With DFT (PBE), we obtain for Li$_2$PtSb (space group F$\bar{4}$3m) (cell parameters taken from Li$_2$PtGa) a density of states N(E) averaged over approximately E$_F$ ± 0.2 eV of 0.252 states/eV per atom and a mean magnitude of the group velocity on the Fermi surface of 9.292 10⁵ m/s.